Calculated properties

crystal & symmetry & theory & remark & result & measured \\
\hline
IrO2 & Pbcn & r²SCAN & - & E$_f$ -0.86 eV per atom & IrO2 (P42/mnm): formation enthalpy = -58 kcal/mol (298 K) \\
S$_2$ScY & P$\bar{6}$m2 & r²SCAN & - & volume 19.6 A^3/atom & - \\
Al$_{15}$AsO$_{24}$ & R3 & r²SCAN & - & ε(0) 14.7 & - \\
CaHgOCl2 & C2/m & r²SCAN+rVV10 & - & E$_f$ -1.86 eV per atom & - \\
HfO$_2$Se$_2$Zr & R3 & r²SCAN & - & calculated Kane energy E$_P$ of the lowest direct interband transition 0.02 eV & - \\
Sb$_2$Se$_2$Te & R3m & r²SCAN & - & calculated Kane energy E$_P$ of the lowest direct interband transition 1.90 eV; calculated absorption onset relative to the band gap 0.04 eV & - \\
HfN$_2$Sc & I4$_1$/amd & r²SCAN & - & smallest eigenvalue of the plasma frequency tensor 6.45 eV; integrated solar absorptance A$_{sol}$ of an optically flat surface 24 %; plasmonic figure of merit −ε′/ε″ at 633 nm 6.98; reflectance (633 nm) 90 %; reflectance difference between polarizations at 633 nm 4 points; second-largest principal plasma energy ħω_p as a fraction of the largest 1 & - \\
AsCa$_6$ & R$\bar{3}$m & r²SCAN & - & volume 41.5 A^3/atom & - \\
F$_6$HfTl$_2$ & F$\bar{4}$3m & r²SCAN & without LO-TO splitting & maximum zone-center phonon frequency (no LO-TO splitting) 603 1/cm & - \\
Ba5As4 & Cmce & r²SCAN+rVV10 & - & magnetization M 0.00 μB per atom & - \\
MoNbSb & I4/mmm & r²SCAN & - & volume 19.8 A^3/atom & - \\
Br$_3$KMg & P6$_3$/mmc & r²SCAN+rVV10 & - & frequency of the lowest Γ-point optical mode -31 1/cm; highest Γ-point phonon frequency including LO–TO splitting 346 1/cm & - \\
HRe$_2$ & P$\bar{3}$m1 & PBEsol, quasi-harmonic to first order & - & PBEsol mean coefficient of linear thermal expansion (CLTE) between 300 and 1000 K 7.1 10⁻⁶/K; PBEsol coefficient of linear thermal expansion (CLTE) at room temperature, averaged over the three axes 5.6 10⁻⁶/K; GGA-PBEsol mean Grüneisen coefficient at room temperature 2.06 & - \\
LiNa$_2$SbSe$_3$ & P2$_1$3 & r²SCAN+rVV10 & - & pressure derivative of the average refractive index (dn/dP) 71.09 10⁻³ per GPa; stress-optical constant C$_{max}$ 51.43 per TPa; largest longitudinal-mode acousto-optic figure of merit 187.86 10⁻¹⁵ s³/kg; maximum n⁷p²/(ρv) for Brillouin scattering 2847 10⁻⁹ m² s/kg & - \\
BBeN$_2$Na & Fmmm & r²SCAN & - & volume 10.1 A^3/atom & - \\
F$_4$OSb$_2$ & Imm2 & r²SCAN+D3 & - & calculated E$_g$ 4.71 eV & - \\
BaNaP & P$\bar{6}$2m & HSE06 & - & calculated minimum vertical gap between the valence and conduction bands 1.56 eV & - \\
C$_4$MoSc$_3$ & Immm & r²SCAN & - & magnetization M 0.00 μB per atom & - \\
CuIn$_2$NaO$_4$ & P$\bar{3}$m1 & r²SCAN & - & magnetization M 0.00 μB per atom & - \\
BaAlH5 & Pna21 & r²SCAN & - & volume 11.7 A^3/atom & - \\
NaSbO2 & C2/c & r²SCAN & - & E$_f$ -1.62 eV per atom & - \\
Mg3MnSe4 & P-43m & r²SCAN+rVV10 & - & volume 25.8 A^3/atom & - \\
SeSr$_2$ & P4/nmm & PBE & - & magnetization M 0.00 μB per atom & - \\
BaBeSi & P6$_3$/mmc & r²SCAN & - & volume 24.4 A^3/atom & - \\
Br$_4$Ga$_2$Pb & Cmmm & r²SCAN+rVV10 & - & maximum n⁷p²/(ρv) for Brillouin scattering 6269.6 10⁻⁹ m² s/kg; pressure derivative of the average refractive index (dn/dP) 138.44 10⁻³ per GPa; stress-optical constant C$_{max}$ 128.92 per TPa; largest longitudinal-mode acousto-optic figure of merit 638.2 10⁻¹⁵ s³/kg & - \\
SiTeSe & Cc & r²SCAN+rVV10 & - & conduction-band effective mass 0.67 mₑ & - \\
Ag$_2$CaRbTe$_4$ & I4mm & PBEsol & - & λ⟨ω²⟩ 33 meV²; ω$_{ln}$ 7.8 meV & - \\
CaLa2SnO6 & R-3 & r²SCAN & - & optical dielectric constant calculated with r2SCAN 4.15 & - \\
LiCd2Ge & Fm-3m & r²SCAN & - & D$_{calc}$ 6.41 g/cm³; formation energy with respect to competing phases 194 meV atom⁻¹; cohesive energy E$_c$ 1.89 eV per atom; density of states at the Fermi energy 0.47 per eV per atom & - \\
CsCuO & Cmcm & r²SCAN & - & pressure derivative of the average refractive index (dn/dP) 43.23 10⁻³ per GPa; stress-optical constant C$_{max}$ 87.44 per TPa; largest longitudinal-mode acousto-optic figure of merit 404.54 10⁻¹⁵ s³/kg; maximum n⁷p²/(ρv) for Brillouin scattering 1280.3 10⁻⁹ m² s/kg & - \\
CuLi$_3$Ru$_2$Si$_2$ & P$\bar{4}$m2 & PBEsol & - & volume 12.2 A^3/atom & - \\
AlB2-type zirconium boride & P6/mmm & PBEsol, Reuss's bound at 300 K & - & B$_R$ (300 K, PBEsol) 242.1 GPa & bulk modulus = 215 GPa (AlB2 type) \\